Calculated properties

[transition-state theory on ωB97M-V//r²SCAN+rVV10 with a CCSD(T) cluster correction] hydroxylated (101) surface of α-cristobalite SiO2 with 4.9 single silanol groups nm⁻², etch step (*O)3Si(OH) + FNO(g) → (*O)3SiF + OH(NO)(g) (FNO replacing OH), in-plane supercell area: 1.63 nm2 (remark: r2SCAN+rVV10 missed its lab check on barriers; a lower path may exist): log10 of the rate of crossing the barrier in s⁻¹ (from the gas at 1 Torr, per free site, 25 °C) = -7.0, log10 of the rate of crossing the barrier in s⁻¹ (from the gas at 1 Torr, per free site, 250 °C) = -3.6, log10 of the rate of crossing the barrier in s⁻¹ (from the gas at 1 Torr, per free site, 600 °C) = -1.7, log10 of the rate constant of crossing the barrier in s⁻¹ (from the adsorbed state, 25 °C) = -2.4, log10 of the rate constant of crossing the barrier in s⁻¹ (from the adsorbed state, 250 °C) = 3.7, log10 of the rate constant of crossing the barrier in s⁻¹ (from the adsorbed state, 600 °C) = 6.9
[transition-state theory on r²SCAN+rVV10] H-covered Si(001)-2×1 with rebonded SB steps, reaction GeH4(g) + H* → GeH3* + H2(g) (exchange with a surface group; the molecule's Ge atom gives one of its own H atoms to the leaving group, and takes the surface's) at a surface Si atom that is rebonded to a step, 4.73 nm² cell (remark: not checked against measurements): log10 of the rate of crossing the barrier in s⁻¹ (from the gas at 1 Torr, per free site, 400 °C) = -8.7, log10 of the rate of crossing the barrier in s⁻¹ (from the gas at 1 Torr, per free site, 600 °C) = -5.4, log10 of the rate of crossing the barrier in s⁻¹ (from the gas at 1 Torr, per free site, 800 °C) = -3.4, log10 of the rate of crossing the barrier in s⁻¹ (from the gas at 1 Torr, per free site, 1000 °C) = -1.9, log10 of the rate constant of crossing the barrier in s⁻¹ (from the adsorbed state, 400 °C) = -1.2
[transition-state theory on r²SCAN+rVV10] clean Ge(001)-2×1, with its top layer of Si, reaction SiH4(g) → SiH3* + H* (dissociative adsorption) at the two atoms of one dimer (bare Si and bare Si), 2.56 nm² cell (remark: this method missed its lab check on barriers): log10 of the rate of crossing the barrier in s⁻¹ (from the gas at 1 Torr, per free site, 300 °C) = 4.0, log10 of the rate of crossing the barrier in s⁻¹ (from the gas at 1 Torr, per free site, 400 °C) = 3.8, log10 of the rate of crossing the barrier in s⁻¹ (from the gas at 1 Torr, per free site, 500 °C) = 3.7, log10 of the rate constant of crossing the barrier in s⁻¹ (from the adsorbed state, 300 °C) = 10.4, log10 of the rate constant of crossing the barrier in s⁻¹ (from the adsorbed state, 400 °C) = 10.7, log10 of the rate constant of crossing the barrier in s⁻¹ (from the adsorbed state, 500 °C) = 10.8